Relaxed structures from a DFT study of cyclo[C(CH2CH3)(SiI2)CHCHCHCH] adsorbed on Co/Si-terminated CoSi2(110)

They can include metastable forms and reference structures, such as a clean host or a free molecule. Learned potentials proposed many of the starting structures, and made any amorphous part.

A slab (C7Co40H9I2Si81), relaxed in rev-vdW-DF2 with the first 72 atoms held:
139
Lattice="13.1029 0 0 -4.3676 12.3535 0 0 0 27.5" pbc="T T F"
Co 0 0 6
Co 6.551 0 6
Si 2.184 0.772 6
Si 8.735 0.772 6
Si 0 2.316 6
Si 6.551 2.316 6
Co 2.184 3.088 6
Co 8.735 3.088 6
Si 4.368 3.861 6
Si 10.919 3.861 6
Si 2.184 5.405 6
Si 8.735 5.405 6
Co -2.184 6.177 6
Co 4.368 6.177 6
Si 0 6.949 6
Si 6.551 6.949 6
Si -2.184 8.493 6
Si 4.368 8.493 6
Co 0 9.265 6
Co 6.552 9.265 6
Si 2.184 10.037 6
Si 8.735 10.037 6
Si 0 11.581 6
Si 6.551 11.581 6
Co 3.276 0 7.891
Co 9.827 0 7.891
Si 5.46 0.772 7.891
Si 12.011 0.772 7.891
Si 3.276 2.316 7.891
Si 9.827 2.316 7.891
Co -1.092 3.088 7.891
Co 5.459 3.088 7.891
Si 1.092 3.861 7.891
Si 7.643 3.861 7.891
Si -1.092 5.405 7.891
Si 5.46 5.405 7.891
Co 1.092 6.177 7.891
Co 7.643 6.177 7.891
Si 3.276 6.949 7.891
Si 9.827 6.949 7.891
Si 1.092 8.493 7.891
Si 7.643 8.493 7.891
Co -3.276 9.265 7.891
Co 3.276 9.265 7.891
Si -1.092 10.037 7.891
Si 5.46 10.037 7.891
Si -3.276 11.581 7.891
Si 3.276 11.581 7.891
Co 0 0 9.783
Co 6.551 0 9.783
Si 2.184 0.772 9.783
Si 8.735 0.772 9.783
Si 0 2.316 9.783
Si 6.551 2.316 9.783
Co 2.184 3.088 9.783
Co 8.735 3.088 9.783
Si 4.368 3.861 9.783
Si 10.919 3.861 9.783
Si 2.184 5.405 9.783
Si 8.735 5.405 9.783
Co -2.184 6.177 9.783
Co 4.368 6.177 9.783
Si 0 6.949 9.783
Si 6.551 6.949 9.783
Si -2.184 8.493 9.783
Si 4.368 8.493 9.783
Co 0 9.265 9.783
Co 6.552 9.265 9.783
Si 2.184 10.037 9.783
Si 8.735 10.037 9.783
Si 0 11.581 9.783
Si 6.551 11.581 9.783
Co 3.266 0.015 11.62
Co 5.472 3.063 11.615
Co 1.087 6.184 11.623
Si 9.817 6.99 11.617
Co -3.281 9.28 11.618
Co 3.312 9.255 11.64
Co 9.828 0.019 11.659
Si 5.465 0.743 11.689
Si 12.026 0.761 11.696
Si 3.274 2.337 11.704
Si 7.652 3.798 11.728
Si 1.118 3.869 11.699
Si -1.08 5.437 11.66
Si 5.406 5.354 11.677
Si 3.274 6.936 11.698
Si 1.099 8.513 11.687
Si 7.64 8.504 11.699
Si -1.066 10.047 11.687
Si 5.503 10.025 11.734
Si -3.281 11.61 11.688
Si 3.251 11.562 11.662
Si 9.803 2.347 11.764
Co 11.988 3.107 11.763
Co 7.634 6.148 11.765
Si 8.854 5.303 13.425
Si 8.668 0.695 13.466
Si 0.103 2.281 13.472
Co -2.193 6.28 13.497
Si 6.403 6.938 13.481
Si -2.16 8.599 13.544
Si 2.242 9.999 13.543
Si 8.845 10.081 13.531
Si -0.05 11.621 13.54
Si 6.574 11.584 13.542
Co 0.03 0.016 13.579
Si 2.252 0.757 13.572
Si 6.448 2.28 13.552
Co 2.221 3.111 13.588
Si 4.448 3.807 13.588
Si 2.089 5.443 13.566
Co 4.314 6.126 13.56
Si 0.031 6.977 13.553
Si 4.342 8.483 13.581
Co 0.036 9.303 13.567
Co 6.627 9.264 13.621
Co 2.161 12.31 13.565
Si 11.01 3.968 13.659
Co 8.687 3.047 13.803
C 9.829 2.318 15.489
H 10.175 1.289 15.598
C 10.794 3.484 15.569
Si 10.575 6.259 15.573
C 8.529 4.199 15.711
C 8.503 2.753 15.759
I 7.422 7.943 15.838
H 7.64 4.778 15.97
H 7.671 2.129 16.086
H 11.732 3.282 16.109
C 9.915 4.586 16.258
I -1.565 7.698 17.35
C 9.951 4.414 17.795
H 9.86 3.336 18.017
H 10.946 4.725 18.153
H 7.862 4.795 18.321
H 8.884 6.251 18.323
C 8.867 5.176 18.555
H 9.018 5.071 19.639

A slab (C7Co40H9I2Si81), relaxed in rev-vdW-DF2 with the first 72 atoms held:
139
Lattice="13.1029 0 0 -4.3676 12.3535 0 0 0 27.5" pbc="T T F"
Co 0 0 6
Co 6.551 0 6
Si 2.184 0.772 6
Si 8.735 0.772 6
Si 0 2.316 6
Si 6.551 2.316 6
Co 2.184 3.088 6
Co 8.735 3.088 6
Si 4.368 3.861 6
Si 10.919 3.861 6
Si 2.184 5.405 6
Si 8.735 5.405 6
Co -2.184 6.177 6
Co 4.368 6.177 6
Si 0 6.949 6
Si 6.551 6.949 6
Si -2.184 8.493 6
Si 4.368 8.493 6
Co 0 9.265 6
Co 6.552 9.265 6
Si 2.184 10.037 6
Si 8.735 10.037 6
Si 0 11.581 6
Si 6.551 11.581 6
Co 3.276 0 7.891
Co 9.827 0 7.891
Si 5.46 0.772 7.891
Si 12.011 0.772 7.891
Si 3.276 2.316 7.891
Si 9.827 2.316 7.891
Co -1.092 3.088 7.891
Co 5.459 3.088 7.891
Si 1.092 3.861 7.891
Si 7.643 3.861 7.891
Si -1.092 5.405 7.891
Si 5.46 5.405 7.891
Co 1.092 6.177 7.891
Co 7.643 6.177 7.891
Si 3.276 6.949 7.891
Si 9.827 6.949 7.891
Si 1.092 8.493 7.891
Si 7.643 8.493 7.891
Co -3.276 9.265 7.891
Co 3.276 9.265 7.891
Si -1.092 10.037 7.891
Si 5.46 10.037 7.891
Si -3.276 11.581 7.891
Si 3.276 11.581 7.891
Co 0 0 9.783
Co 6.551 0 9.783
Si 2.184 0.772 9.783
Si 8.735 0.772 9.783
Si 0 2.316 9.783
Si 6.551 2.316 9.783
Co 2.184 3.088 9.783
Co 8.735 3.088 9.783
Si 4.368 3.861 9.783
Si 10.919 3.861 9.783
Si 2.184 5.405 9.783
Si 8.735 5.405 9.783
Co -2.184 6.177 9.783
Co 4.368 6.177 9.783
Si 0 6.949 9.783
Si 6.551 6.949 9.783
Si -2.184 8.493 9.783
Si 4.368 8.493 9.783
Co 0 9.265 9.783
Co 6.552 9.265 9.783
Si 2.184 10.037 9.783
Si 8.735 10.037 9.783
Si 0 11.581 9.783
Si 6.551 11.581 9.783
Co 5.453 3.096 11.623
Si 1.083 3.9 11.62
Co 1.088 6.189 11.613
Co 7.678 6.166 11.642
Co 3.267 9.281 11.618
Co 5.473 12.329 11.614
Si 12.02 0.712 11.729
Si 5.488 0.782 11.699
Si 3.287 2.348 11.66
Si 9.774 2.265 11.675
Si 7.639 3.846 11.696
Si -1.094 5.415 11.7
Si 5.464 5.424 11.687
Si 9.868 6.934 11.732
Si 3.301 6.959 11.688
Si 1.089 8.518 11.687
Si 7.616 8.47 11.66
Co -3.275 9.285 11.676
Si -1.073 10.028 11.694
Si 5.465 10.01 11.689
Si 3.276 11.602 11.703
Co 3.256 0.017 11.762
Co 12.001 3.062 11.763
Si -3.296 11.618 11.763
Si 0.119 2.224 13.425
Si 8.644 9.986 13.447
Co 2.179 3.188 13.5
Si 10.767 3.843 13.482
Si 2.202 5.51 13.544
Si 6.604 6.915 13.542
Si 0.114 6.986 13.537
Si -2.135 8.478 13.525
Si 4.314 8.533 13.54
Si 0.111 11.544 13.468
Co 6.593 0.027 13.588
Si 8.821 0.716 13.589
Si 6.448 2.358 13.571
Co 8.676 3.032 13.557
Si 4.401 3.888 13.557
Si 8.708 5.39 13.577
Co -2.113 6.17 13.62
Co 4.401 6.214 13.566
Co 6.526 9.224 13.563
Co 0.039 9.28 13.576
Si 2.26 10.024 13.574
Si 6.447 11.553 13.557
Si 2.277 0.874 13.658
Co 8.691 12.325 13.807
H -2.909 10.518 15.537
C -3.253 11.551 15.455
C 2.087 0.355 15.564
Si 1.846 3.142 15.572
C -0.171 1.068 15.785
I -1.355 4.822 15.841
C 8.53 11.983 15.764
H 3.032 0.132 16.085
H 12.054 1.652 16.073
H 7.699 11.35 16.073
C 1.23 1.452 16.276
I 2.627 4.682 17.355
C 1.323 1.382 17.821
H 2.345 1.687 18.102
H -2.707 11.589 18.122
H 0.659 2.16 18.236
H 8.704 12.087 18.351
C 1.013 0.044 18.493
H 1.187 0.135 19.575

A slab (C7Co40H9I2Si81), relaxed in rev-vdW-DF2 with the first 72 atoms held:
139
Lattice="13.1029 0 0 -4.3676 12.3535 0 0 0 27.5" pbc="T T F"
Co 0 0 6
Co 6.551 0 6
Si 2.184 0.772 6
Si 8.735 0.772 6
Si 0 2.316 6
Si 6.551 2.316 6
Co 2.184 3.088 6
Co 8.735 3.088 6
Si 4.368 3.861 6
Si 10.919 3.861 6
Si 2.184 5.405 6
Si 8.735 5.405 6
Co -2.184 6.177 6
Co 4.368 6.177 6
Si 0 6.949 6
Si 6.551 6.949 6
Si -2.184 8.493 6
Si 4.368 8.493 6
Co 0 9.265 6
Co 6.552 9.265 6
Si 2.184 10.037 6
Si 8.735 10.037 6
Si 0 11.581 6
Si 6.551 11.581 6
Co 3.276 0 7.891
Co 9.827 0 7.891
Si 5.46 0.772 7.891
Si 12.011 0.772 7.891
Si 3.276 2.316 7.891
Si 9.827 2.316 7.891
Co -1.092 3.088 7.891
Co 5.459 3.088 7.891
Si 1.092 3.861 7.891
Si 7.643 3.861 7.891
Si -1.092 5.405 7.891
Si 5.46 5.405 7.891
Co 1.092 6.177 7.891
Co 7.643 6.177 7.891
Si 3.276 6.949 7.891
Si 9.827 6.949 7.891
Si 1.092 8.493 7.891
Si 7.643 8.493 7.891
Co -3.276 9.265 7.891
Co 3.276 9.265 7.891
Si -1.092 10.037 7.891
Si 5.46 10.037 7.891
Si -3.276 11.581 7.891
Si 3.276 11.581 7.891
Co 0 0 9.783
Co 6.551 0 9.783
Si 2.184 0.772 9.783
Si 8.735 0.772 9.783
Si 0 2.316 9.783
Si 6.551 2.316 9.783
Co 2.184 3.088 9.783
Co 8.735 3.088 9.783
Si 4.368 3.861 9.783
Si 10.919 3.861 9.783
Si 2.184 5.405 9.783
Si 8.735 5.405 9.783
Co -2.184 6.177 9.783
Co 4.368 6.177 9.783
Si 0 6.949 9.783
Si 6.551 6.949 9.783
Si -2.184 8.493 9.783
Si 4.368 8.493 9.783
Co 0 9.265 9.783
Co 6.552 9.265 9.783
Si 2.184 10.037 9.783
Si 8.735 10.037 9.783
Si 0 11.581 9.783
Si 6.551 11.581 9.783
Si 9.85 2.281 11.616
Si 7.622 3.878 11.631
Co 1.144 6.162 11.595
Co 3.277 9.248 11.628
Co 9.815 9.286 11.592
Co -1.104 12.324 11.645
Co 5.463 12.339 11.602
Si 5.445 0.731 11.677
Si 12.009 0.767 11.699
Si 3.241 2.271 11.666
Co 5.434 3.095 11.727
Si 1.11 3.862 11.697
Si 5.465 5.423 11.694
Si -1.065 5.456 11.733
Si 3.325 6.93 11.739
Si 9.886 6.972 11.747
Si 1.093 8.484 11.671
Si 7.65 8.551 11.69
Si -1.083 10.01 11.678
Si 5.46 10.032 11.703
Si -3.309 11.591 11.715
Si 3.264 11.561 11.676
Co 11.987 3.137 11.763
Co 7.693 6.185 11.791
Si 6.627 2.194 13.442
Co 8.731 3.032 13.418
Si 6.511 7.113 13.437
Si 8.734 0.71 13.535
Si 0.049 2.248 13.478
Co 2.177 3.046 13.548
Si 4.265 3.863 13.498
Si 2.153 9.959 13.544
Si -0.011 11.499 13.523
Co 2.163 12.281 13.549
Si 2.188 0.732 13.557
Si 2.186 5.393 13.591
Si 8.853 5.385 13.643
Co 4.438 6.212 13.617
Si 0.274 6.885 13.571
Si 4.327 8.562 13.586
Si -2.29 8.693 13.559
Co -0.044 9.157 13.562
Co 6.558 9.35 13.587
Si 8.781 10.01 13.579
Si 6.459 11.67 13.569
Co 8.691 12.328 13.594
Si 10.889 3.944 13.665
Co -1.944 6.46 13.657
Si 8.633 3.021 15.512
C 11.09 4.338 15.619
C -1.569 5.79 15.573
C 9.137 5.764 15.583
C 10.386 6.629 15.556
I 5.281 4.912 15.804
H -0.615 6.089 16.011
H 10.375 7.628 15.994
H 8.272 6.204 16.099
H 11.759 3.655 16.163
C 9.663 4.454 16.255
I 7.678 1.504 17.219
C 9.666 4.498 17.794
H 8.614 4.549 18.127
H 10.045 3.526 18.155
H -1.58 5.581 18.24
H 10.075 6.614 18.212
C 10.451 5.617 18.483
H 10.354 5.511 19.574

A slab (C7Co40H9I2Si81), relaxed in rev-vdW-DF2 with the first 72 atoms held:
139
Lattice="13.1029 0 0 -4.3676 12.3535 0 0 0 27.5" pbc="T T F"
Co 0 0 6
Co 6.551 0 6
Si 2.184 0.772 6
Si 8.735 0.772 6
Si 0 2.316 6
Si 6.551 2.316 6
Co 2.184 3.088 6
Co 8.735 3.088 6
Si 4.368 3.861 6
Si 10.919 3.861 6
Si 2.184 5.405 6
Si 8.735 5.405 6
Co -2.184 6.177 6
Co 4.368 6.177 6
Si 0 6.949 6
Si 6.551 6.949 6
Si -2.184 8.493 6
Si 4.368 8.493 6
Co 0 9.265 6
Co 6.552 9.265 6
Si 2.184 10.037 6
Si 8.735 10.037 6
Si 0 11.581 6
Si 6.551 11.581 6
Co 3.276 0 7.891
Co 9.827 0 7.891
Si 5.46 0.772 7.891
Si 12.011 0.772 7.891
Si 3.276 2.316 7.891
Si 9.827 2.316 7.891
Co -1.092 3.088 7.891
Co 5.459 3.088 7.891
Si 1.092 3.861 7.891
Si 7.643 3.861 7.891
Si -1.092 5.405 7.891
Si 5.46 5.405 7.891
Co 1.092 6.177 7.891
Co 7.643 6.177 7.891
Si 3.276 6.949 7.891
Si 9.827 6.949 7.891
Si 1.092 8.493 7.891
Si 7.643 8.493 7.891
Co -3.276 9.265 7.891
Co 3.276 9.265 7.891
Si -1.092 10.037 7.891
Si 5.46 10.037 7.891
Si -3.276 11.581 7.891
Si 3.276 11.581 7.891
Co 0 0 9.783
Co 6.551 0 9.783
Si 2.184 0.772 9.783
Si 8.735 0.772 9.783
Si 0 2.316 9.783
Si 6.551 2.316 9.783
Co 2.184 3.088 9.783
Co 8.735 3.088 9.783
Si 4.368 3.861 9.783
Si 10.919 3.861 9.783
Si 2.184 5.405 9.783
Si 8.735 5.405 9.783
Co -2.184 6.177 9.783
Co 4.368 6.177 9.783
Si 0 6.949 9.783
Si 6.551 6.949 9.783
Si -2.184 8.493 9.783
Si 4.368 8.493 9.783
Co 0 9.265 9.783
Co 6.552 9.265 9.783
Si 2.184 10.037 9.783
Si 8.735 10.037 9.783
Si 0 11.581 9.783
Si 6.551 11.581 9.783
Co 9.837 0.011 11.625
Co -1.069 3.071 11.591
Co 5.468 3.106 11.625
Co 7.617 6.194 11.594
Si 1.147 8.47 11.588
Si -1.106 10.045 11.64
Co 3.267 0.016 11.73
Si 5.486 0.806 11.668
Si 12.022 0.767 11.695
Si 3.285 2.346 11.695
Si 9.827 2.329 11.674
Si 1.1 3.835 11.71
Si 7.654 3.865 11.674
Si -1.142 5.383 11.744
Si 5.443 5.421 11.711
Si 3.279 6.924 11.701
Si 9.82 6.902 11.739
Si 7.615 8.493 11.713
Co 3.311 9.251 11.66
Si 5.489 10.049 11.705
Si -3.297 11.571 11.694
Si 3.3 11.598 11.655
Co 1.041 6.175 11.773
Co -3.256 9.223 11.773
Co 0.08 9.251 13.411
Si 0.135 11.528 13.431
Co 6.613 0.04 13.514
Si 2.081 0.822 13.473
Si 8.783 0.834 13.539
Si 6.593 2.36 13.536
Si 2.252 5.362 13.489
Si 4.382 8.47 13.519
Si 2.193 10.099 13.488
Si 8.652 10.091 13.473
Co 13.062 0.008 13.568
Si -0.029 2.351 13.597
Co 2.209 3.084 13.585
Co 8.795 3.172 13.559
Si 11.035 3.661 13.557
Si 4.425 3.816 13.57
Si 8.5 5.446 13.556
Co 4.372 6.172 13.59
Si 6.58 6.936 13.585
Si -2.112 8.416 13.646
Co 6.526 9.278 13.596
Si 6.477 11.618 13.574
Co 10.715 5.896 13.664
Si -0.096 6.94 13.678
C -1.674 5.746 15.593
C -0.428 6.612 15.616
C 10.28 6.58 15.57
C -2.386 8.034 15.586
Si 0.118 9.329 15.594
H -1.666 4.745 16.027
H 9.316 6.284 15.988
H -3.076 8.724 16.087
H 0.426 6.192 16.166
C -0.986 7.931 16.266
I -0.899 11.677 16.27
I 2.24 9.28 16.971
C -1.078 7.715 17.792
H -1.664 6.795 17.967
H -0.06 7.503 18.16
H -2.67 9.159 18.238
C -1.68 8.855 18.61
H -1.033 9.743 18.611
H -1.804 8.539 19.656

A slab (C7Co40H9I2Si81), relaxed in rev-vdW-DF2 with the first 72 atoms held:
139
Lattice="13.1029 0 0 -4.3676 12.3535 0 0 0 27.5" pbc="T T F"
Co 0 0 6
Co 6.551 0 6
Si 2.184 0.772 6
Si 8.735 0.772 6
Si 0 2.316 6
Si 6.551 2.316 6
Co 2.184 3.088 6
Co 8.735 3.088 6
Si 4.368 3.861 6
Si 10.919 3.861 6
Si 2.184 5.405 6
Si 8.735 5.405 6
Co -2.184 6.177 6
Co 4.368 6.177 6
Si 0 6.949 6
Si 6.551 6.949 6
Si -2.184 8.493 6
Si 4.368 8.493 6
Co 0 9.265 6
Co 6.552 9.265 6
Si 2.184 10.037 6
Si 8.735 10.037 6
Si 0 11.581 6
Si 6.551 11.581 6
Co 3.276 0 7.891
Co 9.827 0 7.891
Si 5.46 0.772 7.891
Si 12.011 0.772 7.891
Si 3.276 2.316 7.891
Si 9.827 2.316 7.891
Co -1.092 3.088 7.891
Co 5.459 3.088 7.891
Si 1.092 3.861 7.891
Si 7.643 3.861 7.891
Si -1.092 5.405 7.891
Si 5.46 5.405 7.891
Co 1.092 6.177 7.891
Co 7.643 6.177 7.891
Si 3.276 6.949 7.891
Si 9.827 6.949 7.891
Si 1.092 8.493 7.891
Si 7.643 8.493 7.891
Co -3.276 9.265 7.891
Co 3.276 9.265 7.891
Si -1.092 10.037 7.891
Si 5.46 10.037 7.891
Si -3.276 11.581 7.891
Si 3.276 11.581 7.891
Co 0 0 9.783
Co 6.551 0 9.783
Si 2.184 0.772 9.783
Si 8.735 0.772 9.783
Si 0 2.316 9.783
Si 6.551 2.316 9.783
Co 2.184 3.088 9.783
Co 8.735 3.088 9.783
Si 4.368 3.861 9.783
Si 10.919 3.861 9.783
Si 2.184 5.405 9.783
Si 8.735 5.405 9.783
Co -2.184 6.177 9.783
Co 4.368 6.177 9.783
Si 0 6.949 9.783
Si 6.551 6.949 9.783
Si -2.184 8.493 9.783
Si 4.368 8.493 9.783
Co 0 9.265 9.783
Co 6.552 9.265 9.783
Si 2.184 10.037 9.783
Si 8.735 10.037 9.783
Si 0 11.581 9.783
Si 6.551 11.581 9.783
Co 3.258 0.058 11.609
Co 5.48 3.018 11.592
Si 5.426 5.307 11.637
Co 1.054 6.224 11.603
Si 3.231 6.939 11.628
Co -3.248 9.262 11.649
Co 3.346 9.251 11.603
Si -1.04 10.129 11.644
Si 5.47 0.716 11.707
Si 12.003 0.754 11.692
Si 9.802 2.253 11.657
Si 3.27 2.359 11.693
Co 11.993 3.097 11.743
Si 1.095 3.922 11.678
Si 7.635 3.85 11.687
Si -1.098 5.439 11.701
Si 7.668 8.493 11.697
Si 1.136 8.558 11.668
Si 3.256 11.544 11.702
Si -3.271 11.612 11.672
Co 5.457 12.293 11.683
Co 7.627 6.184 11.81
Si 9.859 6.941 11.787
Si 5.539 9.956 11.791
Si 10.737 3.949 13.44
Co 4.075 5.902 13.439
Co 0.033 0.029 13.547
Si 0.165 2.328 13.48
Co 8.686 3.027 13.498
Si 6.202 6.743 13.493
Si 0.105 7.183 13.537
Si 4.306 8.345 13.525
Si -2.019 8.733 13.463
Co 0.184 9.53 13.53
Si 8.765 10.066 13.504
Si 8.635 0.706 13.555
Si 2.224 0.885 13.582
Si 6.521 2.194 13.563
Co 2.28 3.31 13.558
Si 4.55 3.661 13.581
Si 6.598 11.514 13.569
Si -0.191 11.806 13.642
Co 2.083 12.156 13.597
Si 8.78 5.502 13.744
Si 1.865 5.59 13.705
Co -2.039 6.278 13.711
Co 6.666 9.077 13.731
Si 2.458 9.882 13.655
C 6.577 6.557 15.349
Si -2.643 7.696 15.384
C 8.07 6.202 15.491
C 6.446 8.047 15.597
C 7.721 8.621 15.733
I -1.332 4.719 15.774
H 5.881 5.922 15.912
H 5.538 8.484 16.016
C 8.706 7.499 16.086
H 8.227 5.361 16.186
H 7.863 9.598 16.203
I -0.97 8.538 17.054
C 8.782 7.413 17.643
H 9.547 6.658 17.896
H 9.169 8.373 18.024
H 7.098 6.078 18.089
H 6.696 7.809 18.207
C 7.487 7.064 18.379
H 7.682 7.035 19.46
